First-principles data

Calculations on the (010) surface of Mg2La3In4 (C2/m) (7.4 Å film) with HSE06 yield an electronic DOS in a window of about ±0.2 eV centered on the Fermi energy of 0.736 states/eV per atom. With r²SCAN, we obtain for the (110) surface of V3Al (P4/mmm) (10.8 Å film) an electronic DOS in a window of about ±0.2 eV centered on the Fermi energy of 0.870 states/eV per atom. With r²SCAN, we obtain for the (100) surface plane of Fe3Pt (#139) (film thickness 9.1 Å) an electronic DOS in a window of about ±0.2 eV centered on the Fermi energy of 0.808 states/eV per atom, a spin polarisation near the Fermi level of -58.67 % and a maximum site-projected spin moment of 3.321 μB. Calculations on the (010) surface of Sc5SeS5 (P-1) (10.9 Å film) with WC yield an electronic DOS in a window of about ±0.2 eV centered on the Fermi energy of 0.492 states/eV per atom. With mTASK, we obtain for KGa (#62) (remark: doubtful) an electronic DOS in a window of about ±0.2 eV centered on the Fermi energy of 0.058 states/eV per atom. With HSE06, we obtain for the (100) surface plane of AgCu (#129) (film thickness 7.1 Å) an electronic DOS in a window of about ±0.2 eV centered on the Fermi energy of 0.240 states/eV per atom. Calculations on the (001) surface plane of Mg8AuAl2 (#71) (film thickness 14.3 Å) with BEEF-vdW (remark: doubtful) yield an electronic DOS in a window of about ±0.2 eV centered on the Fermi energy of 0.411 states/eV per atom. Calculations on SrLaIr2Ga2 (#164) with OFR2 yield an electronic DOS in a window of about ±0.2 eV centered on the Fermi energy of 0.669 states/eV per atom. With r²SCAN, we obtain for the (100) surface plane of Ag2CuSbSe4 (#121) (film thickness 8.6 Å) an electronic DOS in a window of about ±0.2 eV centered on the Fermi energy of 0.510 states/eV per atom. With r2SCAN+SOC, we obtain for Nb6Mo (#12) an electronic DOS in a window of about ±0.2 eV centered on the Fermi energy of 1.201 states/eV per atom. With HISS, we obtain for the (100) surface plane of TaNiP (#62) (film thickness 12.1 Å) an electronic DOS in a window of about ±0.2 eV centered on the Fermi energy of 0.376 states/eV per atom. Calculations on the (11-20) surface plane of Ir3Ni (#187) (film thickness 5.4 Å) with BLYP yield an electronic DOS in a window of about ±0.2 eV centered on the Fermi energy of 1.677 states/eV per atom, a spin polarisation near the Fermi level of -13.87 % and a maximum site-projected spin moment of 0.410 μB. With PBEsol, we obtain for the (110) surface of FeCuO (P4/nmm) (8.0 Å film) (remark: not the ground state) an electronic DOS in a window of about ±0.2 eV centered on the Fermi energy of 0.756 states/eV per atom, a spin polarisation near the Fermi level of -56.48 % and a maximum site-projected spin moment of 3.115 μB. Calculations on the (001) surface plane of RuAl12 (#204) (film thickness 7.5 Å) with r2SCAN+rVV10 yield an electronic DOS in a window of about ±0.2 eV centered on the Fermi energy of 0.378 states/eV per atom. With GAM, we obtain for AgInSn (#216) an electronic DOS in a window of about ±0.2 eV centered on the Fermi energy of 0.399 states/eV per atom and a Fermi-surface average of vF of 11.84 10⁵ m/s. Calculations on the (001) surface plane of ScNbGe (#139) (film thickness 14.8 Å) with PBEsol yield an electronic DOS in a window of about ±0.2 eV centered on the Fermi energy of 0.847 states/eV per atom.